Calculated properties

At the PBE level, Ta2TbB6 (P6/mmm) shows a volume of 10.0 Å³ per atom.